Crystal & Case & Theory & Remark & Result \\
\hline
bond scission of adsorbed CHCCCHO that gives CHCCCH* and O* on iridium (100) & - & harmonic transition-state theory on optB88-vdW//rev-vdW-DF2 & the same calculation in rev-vdW-DF2 missed its lab check on barriers & log10 k$_{fwd}$ (s⁻¹) at 200 °C 2.0; log10 k$_{fwd}$ (s⁻¹) at 300 °C 4.0; log10 k$_{fwd}$ (s⁻¹) at 400 °C 5.3; log10 of the reverse rate coefficient in s⁻¹ per surface site at 300 °C, for unit coverages of the reacting species -0.1 \\
the reaction Rh(EtCp)(chd)* → Rh(EtCp)* + chd* on Rh(211) precovered with 7.9 O per nm² & 1.78 nm² cell, chd: 1,3-cyclohexadiene & harmonic transition-state theory on RPBE//rev-vdW-DF2 & the layer rearranges into a higher form than its reference, and a lower one may exist; an adsorbate's ring lies on the surface, and has nearly left its metal; may be too fast, as any rise to the separated fragments isn't counted; the reactant is unbound in this method, so this means little & log10 k$_{fwd}$ (s⁻¹) at 200 °C 12.1; log10 k$_{fwd}$ (s⁻¹) at 300 °C 12.3; log10 k$_{fwd}$ (s⁻¹) at 400 °C 12.4 \\
reaction Ru(acac)2(CO)2* + H* → Ru(acac)(CO)2* + Hacac* on Ru(0001) precovered with 7.5 H per nm² & 1.59 nm² cell, Hacac: acetylacetone (enol), acac: acetylacetonate & harmonic transition-state theory on RPBE//rev-vdW-DF2 & only an estimate, as no saddle converged; may be too fast, as any rise to the separated fragments isn't counted & common logarithm of the rate constant of the forward reaction in s⁻¹ per site, at 200 °C and unit coverages -1.6; common logarithm of the rate constant of the forward reaction in s⁻¹ per site, at 300 °C and unit coverages 1.4; common logarithm of the rate constant of the forward reaction in s⁻¹ per site, at 400 °C and unit coverages 3.6 \\
N$_{2}$H$_{4}$* decomposition to 2 NH$_{2}$* on the acetylacetonate-covered Mo(110) surface (2.3 ligands/nm²) & 1.75 nm² cell, acac: acetylacetonate & harmonic transition-state theory on RPBE//rev-vdW-DF2 & the layer has a lower arrangement that the search missed & log10 k$_{fwd}$ (s⁻¹) at 200 °C 9.8; log10 k$_{fwd}$ (s⁻¹) at 300 °C 10.5; log10 k$_{fwd}$ (s⁻¹) at 400 °C 11.0 \\